First-principles data

Compound; Symmetry; System; Theory; Remark; Result
ZrS; P4/nmm; -1.6% biaxial strain in the (110) plane; HSE12s; -; density of states within about 0.2 eV of the Fermi energy 0.528 states/eV per atom
tetragonal CdFePt2; P4/mmm, no. 123; -; HISS; -; "density of states within about 0.2 eV of the Fermi energy 0.171 states/eV per atom; spin polarization P close to the Fermi level -3.52 %; largest local magnetic moment (spin contribution) 3.598 μB"
Sn7C; Cm; -; DFT-r2SCAN; -; density of states within about 0.2 eV of the Fermi energy 0.243 states/eV per atom
rhombohedral AsPPbZn; R3m, no. 160; -; DFT-HSE06; -; density of states within about 0.2 eV of the Fermi energy 0.015 states/eV per atom
tetragonal Al2Cu2Pd2TiZr; P-4m2, no. 115; -; WC; -; density of states within about 0.2 eV of the Fermi energy 0.471 states/eV per atom
WC-type CTa; -; shear strain of +2.25% between the [11-20] and [1-100] directions; MGGAC; -; "density of states within about 0.2 eV of the Fermi energy 0.793 states/eV per atom; average Fermi velocity 3.723 10⁵ m/s"
hexagonal LaPPt; P-6m2, no. 187; -; DFT-r2SCAN; -; "density of states within about 0.2 eV of the Fermi energy 0.378 states/eV per atom; average Fermi velocity 3.200 10⁵ m/s"
δ′-NNb; -; uniaxial strain ∥ [1-100]: +1.5%, transverse dimensions constant; DFT-HSE06; -; "density of states within about 0.2 eV of the Fermi energy 0.132 states/eV per atom; E_strain 4.885 meV per atom; σ_uniaxial (tensile > 0) 9.730 GPa"
tetragonal AlFe2Si; P4/mmm, no. 123; -; MS-B86bl; -; "density of states within about 0.2 eV of the Fermi energy 0.821 states/eV per atom; average Fermi velocity 2.786 10⁵ m/s"
orthorhombic Al4IrPd2; Cmmm, no. 65; -; DFT-PBEsol; -; "density of states within about 0.2 eV of the Fermi energy 0.291 states/eV per atom; isotropic shear modulus μ (Hill approximation) 75.00 GPa; polycrystalline Young's modulus (Hill) 195.1 GPa; ν_VRH 0.300; polycrystalline longitudinal elastic wave velocity vl 5.715 km s⁻¹; aggregate shear-wave velocity VS 3.052 km s⁻¹"
tetragonal AuCuIn4; P4/mmm, no. 123; -; DFT-PBEsol; -; "density of states within about 0.2 eV of the Fermi energy 0.334 states/eV per atom; intraband plasma frequency ωp (isotropic average) 7.396 eV; Drude plasma frequency for light polarized in the basal plane 7.437 eV; bare c-axis plasma frequency ωp,c 7.313 eV; directionally averaged resistivity–mean free path product 10.94 10⁻¹⁶ Ω m²; product of resistivity and electron mean free path in the ab plane 10.90 10⁻¹⁶ Ω m²"
tetragonal NbNi2Ta; P4/mmm, no. 123; -; DFT-PBEsol; -; "density of states within about 0.2 eV of the Fermi energy 0.972 states/eV per atom; average Fermi velocity 3.909 10⁵ m/s; isotropic shear modulus μ (Hill approximation) 53.66 GPa; polycrystalline Young's modulus (Hill) 148.8 GPa; elastic stiffness coefficient c11 315.1 GPa; elastic stiffness coefficient c12 154.7 GPa"
orthorhombic Ge3MoSiW; Amm2, no. 38; -; EV93; -; density of states within about 0.2 eV of the Fermi energy 0.148 states/eV per atom
Lu2AsO2; I4/mmm; -; DFT (LDA); -; density of states within about 0.2 eV of the Fermi energy 0.143 states/eV per atom
Z-phase TaCrN; P4/nmm; -; rMGGAC; -; density of states within about 0.2 eV of the Fermi energy 0.350 states/eV per atom
CuSn2; Fm-3m; -; DFT-PBEsol; doubtful; "density of states within about 0.2 eV of the Fermi energy 0.498 states/eV per atom; average Fermi velocity 10.75 10⁵ m/s"